Computed values

With HSE06, we obtain for WO$_3$ (space group P$\bar{4}$2$_1$c, No. 114) a calculated band gap of 2.86 eV. Experiment gives WO3 (P21/c) a band gap of 2.6 eV.
Calculations on GaO (space group P2$_1$/c, No. 14) (spin-paired calculation) with r2SCAN yield a calculated band gap of 2.63 eV.
With r2SCAN, we obtain for SrMoFe (space group Imma, No. 74) a calculated band gap of 0.00 eV.
Calculations on Ba$_2$(VO)$_3$(PF$_6$)F$_{12}$ (space group R32, No. 155) (start: r²SCAN) with GW (G0W0@r2SCAN) yield a calculated band gap of 8.78 eV.
With HSE06, we obtain for Mg$_4$(BH$_4$)(BO$_3$)$_2$F (space group P2$_1$/c, No. 14) a calculated band gap of 5.66 eV.
With r2SCAN, we obtain for Ga$_5$Si (space group Cmce, No. 64) a calculated band gap of 0.00 eV.
With r2SCAN, we obtain for Ca$_3$Nb$_4$O$_{12}$F$_2$ (space group R$\bar{3}$m, No. 166) a calculated band gap of 3.20 eV.
With r2SCAN+rVV10, we obtain for FeInTe$_2$ (space group Fdd2, No. 43) a calculated band gap of 0.60 eV.
Calculations on YMgRh$_3$Zn (space group R3m, No. 160) with r2SCAN yield a calculated band gap of 0.00 eV.
Calculations on Ga3Te2 (space group R3m) with r2SCAN+rVV10 yield a calculated band gap of 0.59 eV.
With B3LYP, we obtain for Mg$_2$TaN$_3$ (space group C2/m, No. 12) a calculated band gap of 2.63 eV.
With HSE06, we obtain for MoH$_2$F$_8$ (space group P1, No. 1) a calculated band gap of 5.40 eV.
With r2SCAN+rVV10, we obtain for In$_4$Ga$_3$P$_3$Se$_6$ (space group F222, No. 22) a calculated band gap of 0.85 eV.
Calculations on FeSe (space group P4$_2$/mnm, No. 136) with HSE06 yield a calculated band gap of 1.31 eV.
With HSE06, we obtain for keutschite (AgCu$_2$AsS$_4$) a calculated band gap of 1.20 eV.
With HSE06, we obtain for Ba3Si2B6O16 (space group P-1) a calculated band gap of 7.37 eV.